At the transition-state theory on RPBE//r²SCAN+rVV10 level, the reaction O-H* + O-B(NMe2)2* → (O)2B(NMe2)* + HNMe2 (later ligand exchange; following O-H* + B(NMe2)3 → O-B(NMe2)2* + HNMe2; the grafted B is bonded to one O of the surface) on a-SiO2 at a surface coverage of 4.1 OH/nm² (calculated in a cell of 1.45 square nanometers) (remark: r2SCAN+rVV10 missed its lab check on barriers; one patch of a glass that a learned potential made) shows a log10 of the barrier-crossing rate constant (k in s⁻¹) at 100 °C of 2.4, a log10 of the barrier-crossing rate constant (k in s⁻¹) at 200 °C of 4.5, a log10 of the barrier-crossing rate constant (k in s⁻¹) at 300 °C of 5.9 and a log10 of the barrier-crossing rate constant (k in s⁻¹) at 400 °C of 6.9.